Computed values

* InSb2Te4 (space group R-3m): vdW-DF3-opt2 V/N 31.6 Å³/atom
* Eu3GeO (space group Imma): r2SCAN meta-GGA V/N 23.7 Å³/atom